- cubic Ge (space group Fd-3m, cubic), under uniaxial tension along [210], all other stress components relaxed: r2SCAN shortest Ge-Ge distance (among the unstrained crystal's neighbours, at the highest stress) 2.48 Å, longest Ge-Ge distance (among the unstrained crystal's neighbours, at the highest stress) 2.66 Å